crystal & space group & system & method & remark & result \\
\hline
Ta4Nb3 & I4/mmm & - & r2SCAN & - & density of states within about 0.2 eV of the Fermi level 1.393 states/eV per atom \\
cubic BaCuZn$_{3}$ & Pm$\bar{3}$m, No. 221 & - & rev-vdW-DF2 & - & density of states within about 0.2 eV of the Fermi level 0.622 states/eV per atom \\
PbAl2SnO6 & P4/mmm & on the lattice of BaAl2SnO6 & r2SCAN & - & density of states within about 0.2 eV of the Fermi level 0.207 states/eV per atom \\
tetragonal NiBiNO & P4/nmm, No. 129 & at a pressure of 3 GPa & LDA & - & density of states within about 0.2 eV of the Fermi level 0.264 states/eV per atom \\
trigonal AlGa$_{3}$AsSb$_{3}$ & P3m1, No. 156 & - & PBEsol & - & density of states within about 0.2 eV of the Fermi level 0.035 states/eV per atom \\
Y6FeBi2 & P-62m & - & HSE06 & - & density of states within about 0.2 eV of the Fermi level 0.609 states/eV per atom; spin polarisation near the Fermi level 52.65 %; largest spin moment on one atom 3.145 μB \\
tetragonal NiAuIn$_{4}$ & P4/mmm, No. 123 & - & LDA & - & density of states within about 0.2 eV of the Fermi level 0.368 states/eV per atom \\
cubic LuN$_{2}$ & Fm$\bar{3}$m, No. 225 & - & LDA & - & density of states within about 0.2 eV of the Fermi level 1.253 states/eV per atom; mean Fermi velocity 3.537 10⁵ m/s \\
rhombohedral HfW$_{3}$C$_{2}$N$_{2}$ & R$\bar{3}$m, No. 166 & - & r2SCAN & - & density of states within about 0.2 eV of the Fermi level 0.566 states/eV per atom; elastic constant C11 447.6 GPa; elastic constant C12 236.6 GPa; elastic constant C13 311.9 GPa; elastic constant C33 355.4 GPa; elastic constant C44 72.40 GPa \\
rhombohedral PrMgPO & R$\bar{3}$m, No. 166 & - & PBEsol & - & density of states within about 0.2 eV of the Fermi level 1.698 states/eV per atom; spin polarisation near the Fermi level 100 %; largest spin moment on one atom 1.867 μB \\
rhombohedral Cd$_{2}$Zn$_{3}$Ga$_{3}$ & R32, No. 155 & - & HSE06 & doubtful & density of states within about 0.2 eV of the Fermi level 0.257 states/eV per atom \\
ε-Ti2N & P42/mnm & -1.5% uniaxial strain along [001] & HSE06 & - & density of states within about 0.2 eV of the Fermi level 0.345 states/eV per atom; energy relative to the unstrained cell 3.872 meV/atom; uniaxial stress, positive in tension -6.989 GPa \\
rhombohedral BaCu$_{2}$Al & R$\bar{3}$m, No. 166 & - & r2SCAN & - & density of states within about 0.2 eV of the Fermi level 0.495 states/eV per atom; mean Fermi velocity 5.970 10⁵ m/s; shear modulus (Hill average) 22.75 GPa; Young's modulus (Hill average) 59.84 GPa; elastic constant C11 125.4 GPa; elastic constant C12 41.23 GPa \\
TiCo2Ga & Fm-3m & - & HSE06 & doubtful & density of states within about 0.2 eV of the Fermi level 0.358 states/eV per atom; spin polarisation near the Fermi level 7.30 %; largest spin moment on one atom 1.159 μB \\
Mo2CrTiN4 & P-3m1 & - & optB88-vdW & - & density of states within about 0.2 eV of the Fermi level 0.470 states/eV per atom \\
hexagonal Ni$_{2}$SnSb & P$\bar{6}$m2, No. 187 & +2.25% biaxial (11$\bar{2}$0) strain at constant perpendicular cell length & MS1 & - & density of states within about 0.2 eV of the Fermi level 0.501 states/eV per atom; mean Fermi velocity 6.512 10⁵ m/s; energy relative to the unstrained cell 14.04 meV/atom; mean in-plane stress, positive in tension 5.893 GPa \\
tetragonal Zr$_{4}$CrC$_{2}$N$_{3}$ & I4mm, No. 107 & - & HSEsol & not the ground state & density of states within about 0.2 eV of the Fermi level 0.186 states/eV per atom; spin polarisation near the Fermi level 0.51 %; largest spin moment on one atom 2.595 μB \\
hexagonal Ag$_{2}$B & P6$_{3}$/mmc, No. 194 & - & SCAN & - & density of states within about 0.2 eV of the Fermi level 0.342 states/eV per atom \\
hexagonal Mo$_{3}$Ru$_{2}$Ni & P$\bar{6}$m2, No. 187 & - & vdW-DF-C09 & - & density of states within about 0.2 eV of the Fermi level 0.877 states/eV per atom \\
cubic NbV$_{4}$Rh & F$\bar{4}$3m, No. 216 & uniaxial [001] strain of -3% & LDA & - & density of states within about 0.2 eV of the Fermi level 1.239 states/eV per atom; energy relative to the unstrained cell 7.092 meV/atom; uniaxial stress, positive in tension -5.470 GPa \\
monoclinic PdPt$_{2}$Al$_{4}$ & C2/m, No. 12 & - & r2SCAN & - & density of states within about 0.2 eV of the Fermi level 0.337 states/eV per atom \\
monoclinic BaIn$_{4}$As$_{2}$ & C2/m, No. 12 & - & SG4 & - & density of states within about 0.2 eV of the Fermi level 0.416 states/eV per atom \\
cubic Cu$_{4}$GeSb$_{3}$ & Pm$\bar{3}$m, No. 221 & - & PBEsol & doubtful & density of states within about 0.2 eV of the Fermi level 0.447 states/eV per atom \\
tetragonal CrHfPt$_{6}$ & P4/mmm, No. 123 & - & LDA (VWN) & - & density of states within about 0.2 eV of the Fermi level 1.002 states/eV per atom; spin polarisation near the Fermi level 58.59 %; largest spin moment on one atom 2.817 μB \\
ε-Cu3Sn & Pmmn & +4.5% shear strain between [010] and [100] & PBEsol & - & density of states within about 0.2 eV of the Fermi level 0.264 states/eV per atom; energy relative to the unstrained cell 5.595 meV/atom; shear stress 2.780 GPa \\
TiOsFeAl & F-43m & +3.6% biaxial strain in the (001) plane & r2SCAN & doubtful: the cells may be in different spin or electronic states, so their differences needn't come from the stated change & density of states within about 0.2 eV of the Fermi level 0.905 states/eV per atom; largest spin moment on one atom 2.234 μB; mean in-plane stress, positive in tension 4.429 GPa \\
WReSeS3 & - & sheet & r²SCAN+rVV10 & - & density of states within about 0.2 eV of the Fermi level 0.467 states/eV per atom \\
HfTi2C2 & P3m1 & - & MN15-L & - & density of states within about 0.2 eV of the Fermi level 0.318 states/eV per atom \\
NpRu2 & Fd-3m & - & LDA & - & density of states within about 0.2 eV of the Fermi level 2.508 states/eV per atom; spin polarisation near the Fermi level 48.70 %; largest spin moment on one atom 2.850 μB \\
tetragonal WGe$_{2}$ (tungsten digermanide) & I4/mmm, No. 139 & - & PBEsol & - & density of states within about 0.2 eV of the Fermi level 0.282 states/eV per atom; mean Fermi velocity 4.626 10⁵ m/s \\
Y2Ni3ZnGe4 & P-4m2 & at 8 GPa & HSE06 & - & density of states within about 0.2 eV of the Fermi level 0.251 states/eV per atom \\
cubic YRu & Pm$\bar{3}$m, No. 221 & uniaxial [111] strain of -2.25% & HSE06 & - & density of states within about 0.2 eV of the Fermi level 0.479 states/eV per atom; mean Fermi velocity 9.025 10⁵ m/s; energy relative to the unstrained cell 2.869 meV/atom; uniaxial stress, positive in tension -2.215 GPa \\